Simulation summary

At the r2SCAN meta-GGA level, UIr2Si2 [P4/nmm] shows a density of 13.45 g/cm³, a cohesive energy of 6.77 eV/atom and a states at Fermi level of 0.636 per eV per atom.

According to r2SCAN meta-GGA, LaThSiI [P3m1, trigonal] has a density of 6.82 g/cm³, an energy above competing phases of 188 meV/atom, a cohesive energy of 4.90 eV/atom and a states at Fermi level of 0.34 per eV per atom.